HSE06 on r2SCAN geometries predicts that Ir_i in amorphous TiSi2O6 (charge state q = 0, arithmetic mean over cells) (remark: not checked against measurements; a learned potential made the glass) has an activation barrier for moving 10 Å from the ground-state site of 1.98 eV. r2SCAN meta-GGA gives Na migration by the interstitial mechanism in Ti2AlC [P63/mmc] a μ(Na) at the transition state of 0 Bohr magnetons, a defect relaxation volume in the saddle-point configuration of 18.7 Å^3, a shortest Na-Al interatomic distance at the saddle point of 2.56 angstrom and a shortest Na-Ti interatomic distance at the saddle point of 2.71 angstrom. DFT-LDA gives tetragonal (P42/nmc) HfO2 with Sr on 3.12% of the cation sites, compensating vacancies on 1.56% of the O sites and uncompensated vacancies on 3.12% of the O sites (stress-free, one quasi-random Hf31SrO61 cell) (remark: the same calculation in r2SCAN+rVV10 missed its lab check; the tetragonal cell is distorted, and is tetragonal only on average) a ⟨ε^S⟩, static relative permittivity of 27.7, a minimum principal value of the static relative permittivity tensor at fixed strain of 22.4, a second-largest principal static permittivity at constant strain of 29.0 and a highest principal static relative permittivity at constant strain of 31.8. DD-PBE0 on HSE06 geometries gives F_O-Zn_In in bixbyite indium oxide (charge +1, spin 1/2, on the In site with 6 O at a mean 2.19 Å, about C1 symmetry, nucleus: In with 6 O at 2.12 to 2.38 Å, 2.38 Å from the atom with the most spin) a ¹¹⁵In nuclear quadrupole coupling constant of -117 MHz and a spin-up minus spin-down electron count in the atom's Voronoi cell of -0.003 electrons. RPBE//r2SCAN+rVV10 predicts that the reaction PH2C(CH3)3(g) → PHC(CH3)3* + H* (dissociative adsorption; PHC(CH3)3 goes to the Al atom and H to the Sb atom) at two bonded surface atoms (bare Al and bare Sb) on bare AlSb(110) surface (in-plane supercell area 1.61 nm²) (remark: r2SCAN+rVV10 missed its lab check on barriers) has an energy barrier measured from the adsorbed state of 1.48 eV, a transition state energy with respect to the isolated reactants of 0.98 eV and a reverse barrier of 0.60 eV. HSE06 hybrid DFT gives the V_O + 2H defect close to the HfSiO4/Si(001) interface (0.4 Å into amorphous HfSiO4 from interface 1, the upper Si(001) face against HfSiO4) (remark: one site in one model; the passivant doesn't stay bonded at the defect; not checked against measurements) a binding energy (positive if bound) relative to 2 separate atoms of interstitial H 7.6 Å into the amorphous HfSiO4 (Fermi level at mid-gap of Si) of 1.36 eV and a binding energy (positive if bound) relative to 2 separate atoms of interstitial H 7.6 Å into the amorphous HfSiO4 (Fermi level at the CBM of Si) of 0.47 eV. LAK ΔSCF on r2SCAN geometries predicts that a Ga atom (neighbours O at 1.87, 1.88 and 1.90 Å; H at 1.55 Å; nearest metal Zn at 2.83 Å; 1.55 Å from the defect) at an O vacancy holding two H (charge 0; as two H on metals; the missing O was bonded to 3 Ga; nearest metals Ga at 2.1 Å, Ga at 2.3 Å, Ga at 2.9 Å, Zn at 3.0 Å and Ga at 3.2 Å) in amorphous In-Ga-Zn oxide (In:Ga:Zn = 1:4:1) (remark: not checked against measurements; a learned potential made the glass; includes a lasting rearrangement of the glass) has a gallium 2p core-level binding energy minus its mean value in the film without defects of -0.13 eV. DD-PBE0 on r2SCAN+rVV10 geometries gives perovskite CaTiO3 with 6 Ba for Ca and 6 Hf for Ti in 8 formula units (one quasi-random cell, stress-free, space group P1) (remark: not checked against measurements) a theoretical bandgap energy of 4.9 eV. HISS gives an O vacancy with added H near the interface of monoclinic HfO2(001) on amorphous SiO2 (0.7 Å inside the m-HfO2 layer, measured from interface 1) (remark: one site in one model; a metastable level in HSE06; the passivant doesn't stay bonded at the defect; a nearby site is lower; a lower state of another sort isn't counted; its depth differs with its charge; the same calculation in HSE06 missed its lab check) a Fermi level above the monoclinic HfO2 VBM at which charge states +2 and +1 have equal formation energy of 1.95 eV. HSE06 hybrid DFT predicts that Ga on Si's site next to Mg on Si's site in 4H-SiC [P63mc] (4H polytype, charge -1, spin 1, on the hexagonal site of Si and the quasi-cubic site of Si, about C1 symmetry, nucleus: C with 3 Si at 1.85 to 1.87 Å and 1 Mg at 2.16 Å, 3.53 Å from the atom with the most spin) (remark: the ground state is unsure) has a ¹³C hyperfine A-tensor eigenvalue closest to zero of -2.56 MHz, a principal ¹³C hyperfine coupling constant of intermediate magnitude of -3.17 MHz, a ¹³C hyperfine principal value A_zz (largest in magnitude) of 71.7 MHz and a core-polarization contribution to the ¹³C isotropic hyperfine coupling constant of -28.8 MHz. ωB97M-V//ωB97X-D3(BJ) gives the gas-phase ion-pair formation e⁻ + SiCl3(hfac) → SiCl3⁺ + hfac⁻ + e⁻ (hfac: hexafluoroacetylacetonato) (remark: not checked against measurements) a thermochemical onset at 0 K of 8.04 eV. PBEsol on HSE06 geometries predicts that Si on Al's site next to a vacancy of N in wurtzite AlN [P63mc] (charge +1, spin 1/2, about Cs symmetry, nucleus: N with 1 Si at 1.79 Å and 3 Al at 1.92 to 1.95 Å, 1.79 Å from the atom with the most spin, mean of 2 alike) has a ¹⁴N Fermi contact hyperfine constant of 12.8 MHz, a ¹⁴N anisotropic hyperfine constant b (A∥ = a + 2b) of 2.00 MHz, a quadrupolar coupling constant C_Q for nitrogen-14 of 0.97 MHz and a spin-up minus spin-down electron count in the atom's Voronoi cell of 0.041 electrons. r2SCAN meta-GGA predicts that an O vacancy with 2 N in place of 2 O beside it near the interface of amorphous SiO2 on amorphous InGaZnO4 (2.2 Å into the amorphous InGaZnO4 from interface 1) (remark: one site in one model; shallow levels aren't counted) has a stable charge state at the VBM of amorphous InGaZnO4 of 2 e and a stable charge state with the Fermi level at the conduction band minimum of a-InGaZnO4 of 0.00 e. HSE06+D3(BJ) predicts that an O vacancy near the interface of amorphous HfO2 on monolayer WSe2 (4.6 Å into the amorphous HfO2 from interface 1, at a site bonded to 4 Hf, Fermi level at the VBM of monolayer WSe2, against O2 molecules) (remark: one site in one model; a lower structure may be missing; not checked against measurements) has a formation energy (q = +2) of 2.80 eV. ωB97X-D3(BJ) predicts that the transition state of the gas-phase ligand exchange NiH(tmeda)Cl + SiH4 → NiH2(tmeda) + SiH3Cl (singlet path; tmeda: tetramethylethylenediamine) has a d(Si–Cl) of the forming bond of 2.22 angstrom and a BO_Mayer(Si–Cl) of the forming bond of 0.80. HSE06 on r2SCAN geometries gives an In atom (bonded to 6 O; 3.69 Å from the defect) at an O vacancy (charge +2; the missing O was bonded to 1 In and 2 Ga; nearest metals Ga at 1.9 Å, In at 2.0 Å, Ga at 2.2 Å, In at 2.9 Å and Ga at 3.6 Å) in In-Ga-Zn oxide (amorphous, 2:3:1 metal atomic ratio) (remark: such values missed their lab check, which had only other elements; a learned potential made the glass; includes a lasting rearrangement of the glass; the sign means little, as η is near 1) a ¹¹⁵In quadrupolar coupling constant C_Q of 99 MHz. r2SCAN meta-GGA predicts that an ordered alloy with germanium at a site fraction x = 1/8 on the indium sublattice of indium phosphide (InP) [F-43m] (neutral In7GeP8 supercell, space group F-43m, (111)[11-2] shear, all other stress components relaxed) has a shear force per unit deformed area at 1.4% shear strain of 0.30 GPa, a shear force per unit deformed area at 3.5% shear strain of 0.72 GPa, a shear force per unit deformed area at 7% shear strain of 1.31 GPa, a shear force per unit deformed area at 10.5% shear strain of 1.75 GPa, a shear force per unit deformed area at 14% shear strain of 2.15 GPa and a shear force per unit deformed area at 17.5% shear strain of 2.53 GPa. HSE06 hybrid DFT gives a Ge_La center in A-lanthanum oxide (net spin moment: 0 μB for charge -1, 1 μB for charge -2) (remark: one charge is never the lowest (negative U); from an extrapolated curve; such values missed their lab check) a lattice relaxation energy in charge state -2, starting from the relaxed structure of charge state -1 of 2.02 eV. r2SCAN+rVV10 predicts that the band of the bend of OH bonded to Si (mixed with the motion of the slab's own bonds; the 3rd highest in wavenumber of 3 such; one mode per cell) at the reacting site before the step O-H* + Si(nPr)(OMe)3 → O-Si(nPr)(OMe)2* + MeOH on amorphous SiO2 with 4.1 OH per nm² (1.5 nm² cell) (remark: one small patch, and a learned potential made the glass; less sure, as it couples to atoms that were held) has a band composition (share of the assigned motion) of 70 %. PBE0-D3(BJ) on r2SCAN+rVV10 geometries gives the reaction W-O + HF → W-F + H-O of one molecule with one W-O bond in amorphous WO3 (at one 1.93 Å bond picked as typical, with the attacked W bonded to 6 O, and the leaving O to 2 W at an angle of 109° to the bond) (remark: not checked against measurements; a learned potential made the glass; its cells are open ones, with large voids; the search is unsure in glasses with a metal) an initial-state energy (molecule next to the bond) referenced to the free gas and the bare glass of -0.40 eV. RPBE predicts that C_i-v_Zr in zirconium monosilicide (ZrSi) [Cmcm] (remark: not checked against measurements) has a formation energy relative to the most stable C site in the extreme Zr-rich limit, where a native defect has zero formation energy of 5.68 eV, a formation energy relative to the most stable C site in the extreme Si-rich limit, where a native defect has zero formation energy of 0.36 eV and a defect formation energy relative to the lowest-energy C site, with chemical potentials halfway between their extremes of 2.17 eV. one-shot HSE06 on r2SCAN+rVV10 orbitals and geometries gives free-standing TiO2 in the rutile structure (P42/mnm, (001) slab, thickness = 10 cation layers) (2×2 surface unit cell, area 84 Å², HF adsorbed on both sides, 8 on each) (remark: not checked against measurements; these methods wrongly put other TiO2 phases below rutile) a ΔE vs. bulk rutile (P42/mnm) + free HF at 0 K of -247.0 meV per cation. PBEsol on r2SCAN geometries gives migration of the vanadium interstitial in nickel monosilicide (NiSi) [Pnma] (b is the shortest and c the longest lattice vector) (remark: not checked against measurements) an activation energy for migration in the [010] direction of 2.43 eV, an upper estimate of the hopping barrier for two-dimensional migration within the (001) plane of 2.71 eV, an E_m (3D), upper bound of 2.80 eV, a highest saddle-point energy along the V diffusion path relative to bulk V of 4.31 eV, an energy of the true interstitial relative to the lowest-energy configuration, in which it occupies a host site of 1.85 eV and a diffusion barrier between interstitial sites, excluding paths that rest on a host atom's site of 0.86 eV. LAK on r2SCAN geometries predicts that MgZnO2, Pmc2₁ phase, with 6.25% of Mg replaced by Ta (1.3 × 10^21 cm^-3) (ordered alloy, periodic array of neutral dopants, at the undoped r2SCAN lattice, site symmetry 1, no spin-orbit coupling) (remark: not checked against measurements; another form is close in energy, and other methods may prefer it) has a theoretical mean energy of the Ta d level in the gap (above the valence band edge) of 2.23 eV, a theoretical bottom of the Ta d level in the gap (above the valence band edge) of 2.18 eV, a theoretical top of the Ta d level in the gap (above the valence band edge) of 2.27 eV, a filling of the Ta d level in the gap of 100 % and a share on Ta of the Ta d level in the gap of 31 %.